According to r2SCAN+rVV10, the polar Pca2₁ phase of HfO2 with 6.25 cat.% Al and 6.25 cat.% Nb (fully relaxed Hf28Al2Nb2O64 supercell, one special quasi-random structure) has a Born effective charge Z* of Al (average) of 3.44 e, a Born effective charge Z* of Hf (average) of 5.21 e, a Born effective charge Z* of Nb (average) of 6.10 e and a Born effective charge Z* of O (average) of -2.58 e.
According to PBE0-D3(BJ), the gas-phase reaction PMe2(NMe2) → PMe2 + NMe2 has a reactant P-N distance to the leaving group of 1.705 Å, a total WMBO to the leaving ligand of 0.93, a relaxed bond stiffness (inverse compliance) of the bond being cleaved of 345 N/m, a Σq_Bader over the atoms of the leaving ligand, reactant state of -0.70 e and a vertical bond dissociation energy, electronic energy only of 294 kJ/mol.